Computed values

| formula | space group | case | method | remark | result |
|---|---|---|---|---|---|
| tetragonal LaTiSi | P4/nmm, #129 | - | LAK | - | density of states within about 0.2 eV of the Fermi level 1.202 states/eV per atom |
| rhombohedral Ti2Nb3 | R-3m, #166 | with the lattice vectors of Ti2W3 | TPSS | - | density of states within about 0.2 eV of the Fermi level 1.431 states/eV per atom |
| cubic Sr6Si2N | Fm-3m, #225 | - | r²SCAN-L | - | density of states within about 0.2 eV of the Fermi level 0.588 states/eV per atom |
| rhombohedral Mg4Cu2In | R-3m, #166 | - | hybrid DFT (HSE06) | doubtful: the k-mesh, or the interpolation on it, may be too coarse | density of states within about 0.2 eV of the Fermi level 0.302 states/eV per atom |
| orthorhombic Sc2TiTe4 | Cmmm, #65 | with the lattice vectors of Sc2HfTe4 | DFT (r2SCAN) | - | density of states within about 0.2 eV of the Fermi level 0.456 states/eV per atom; spin polarisation near the Fermi level 55.10 %; largest spin moment on one atom 1.202 μB |
| Ba2Sb | I4/mmm | -0.5% uniaxial strain along [110] | hybrid DFT (HSE06) | doubtful | density of states within about 0.2 eV of the Fermi level 0.386 states/eV per atom |
| tetragonal MgPt6Ga | P4/mmm, #123 | - | DFT (r2SCAN) | - | density of states within about 0.2 eV of the Fermi level 0.669 states/eV per atom |
| TiCuAl2 | P4/mmm | - | HISS | - | density of states within about 0.2 eV of the Fermi level 0.326 states/eV per atom; mean Fermi velocity 6.208 10⁵ m/s; shear modulus (Hill average) 80.49 GPa; Young's modulus (Hill average) 199.1 GPa; elastic constant C11 205.5 GPa; elastic constant C12 89.82 GPa |
| AlCo2Ni | P4/mmm | - | r²SCAN+SOC | - | density of states within about 0.2 eV of the Fermi level 0.656 states/eV per atom; largest spin moment on one atom 1.653 μB; largest orbital moment on one atom, in size 0.067 μB |
| orthorhombic La2Cd4Zn2GaSn | C222, #21 | - | hybrid DFT (HSE06) | - | density of states within about 0.2 eV of the Fermi level 0.297 states/eV per atom |
| rhombohedral SrPtPdZn | R3m, #160 | - | r²SCAN+SOC | - | density of states within about 0.2 eV of the Fermi level 0.314 states/eV per atom; mean Fermi velocity 6.800 10⁵ m/s |
| hexagonal tantalum disilicide | - | - | PBEsol+SOC | - | density of states within about 0.2 eV of the Fermi level 0.356 states/eV per atom |
| orthorhombic Ca2IrRhN2 | Pmmm, #47 | - | DFT (PBEsol) | - | density of states within about 0.2 eV of the Fermi level 0.428 states/eV per atom; shear modulus (Hill average) 56.52 GPa; Young's modulus (Hill average) 144.7 GPa; Poisson's ratio (Hill average) 0.280; longitudinal speed of sound in a polycrystal 5.109 km/s; transverse speed of sound in a polycrystal 2.822 km/s |
| trigonal CaLa2Te3 | P-3m1, #164 | - | WC | - | density of states within about 0.2 eV of the Fermi level 0.506 states/eV per atom |
| rutile-type tungsten(IV) oxide | - | (100) biaxial strain, ε = +0.5% | revTPSS | - | density of states within about 0.2 eV of the Fermi level 0.252 states/eV per atom |
| tetragonal Ba2SrSc | P4mm, #99 | - | OFR2 | - | density of states within about 0.2 eV of the Fermi level 1.508 states/eV per atom; mean Fermi velocity 1.898 10⁵ m/s |
| orthorhombic Ni5In | Cmmm, #65 | - | r²SCAN-L | - | density of states within about 0.2 eV of the Fermi level 1.154 states/eV per atom; spin polarisation near the Fermi level -56.51 %; largest spin moment on one atom 0.418 μB |
| orthorhombic Ca2Zn2In | Immm, #71 | - | DFT (r2SCAN) | - | density of states within about 0.2 eV of the Fermi level 0.432 states/eV per atom; Drude plasma energy (mean over directions) 4.611 eV; resistivity times mean free path, ρλ (mean over directions) 16.60 10⁻¹⁶ Ω m² |
| Lu2Ni2GeSi | P-6m2 | on the lattice of La2Ni2GeSi | revTPSS | - | density of states within about 0.2 eV of the Fermi level 0.828 states/eV per atom |
| Hf2PtSSe5 | P3m1 | at 4 GPa | r²SCAN+rVV10 | - | density of states within about 0.2 eV of the Fermi level 0.059 states/eV per atom |
| ZrNbRu2 | P4/mmm | - | DFT (PBEsol) | - | density of states within about 0.2 eV of the Fermi level 0.906 states/eV per atom; mean Fermi velocity 3.345 10⁵ m/s; Drude plasma energy (mean over directions) 4.959 eV; Drude plasma energy (in the basal plane) 4.989 eV; Drude plasma energy (along c) 4.898 eV; resistivity times mean free path, ρλ (mean over directions) 9.176 10⁻¹⁶ Ω m² |
| monoclinic TaPtGe | P21/m, #11 | - | BEEF-vdW | - | density of states within about 0.2 eV of the Fermi level 0.418 states/eV per atom |
| tetragonal BaMg4GeSi2 | P4/mmm, #123 | - | DFT (PBEsol) | - | density of states within about 0.2 eV of the Fermi level 0.187 states/eV per atom; shear modulus (Hill average) 42.80 GPa; Young's modulus (Hill average) 101.3 GPa; elastic constant C11 108.0 GPa; elastic constant C12 24.03 GPa; elastic constant C13 28.24 GPa |
| hexagonal ZrCuIn | P63/mmc, #194 | - | DFT (PBEsol) | - | density of states within about 0.2 eV of the Fermi level 0.295 states/eV per atom; shear modulus (Hill average) 44.56 GPa; Young's modulus (Hill average) 118.9 GPa; elastic constant C11 187.2 GPa; elastic constant C12 128.0 GPa; elastic constant C13 58.05 GPa |